Simulation summary

Q: What does rev-vdW-DF2 give for RhSn2 (space group I4/mcm)?
A: The density of states within about 0.2 eV of the Fermi level is 0.403 states/eV per atom.

Task: estimate the r²SCAN result for MgGaAs (space group C2).
Answer: volume 22.4 Å³ per atom

Q: What does r²SCAN give for S substituting for N (SN) (site 2 of 2) in Ta2WCN2 (space group P1) (1 of 12 replaced)?
A: The density of states within about 0.4 eV of the Fermi level is 0.192 states/eV per atom.

When undoped ZnTe (zincblende, F-43m) is measured, the band gap is 2.3 eV.
Q: What does HSE06 give for Sn substituting for Te in ZnTe (space group P6422) (1 in 12)?
A: The calculated widest gap near the Fermi level is 0.802 eV and the calculated gap between filled and empty levels is 0.000 eV.